Compound  Symmetry  Functional  V/N [Å^3/atom]
Nb2SnC MAX phase  -  PET-MAD-S 1.6 (machine-learned potential)  16.0
YGaN2  P3m1, #156  LDA  14.2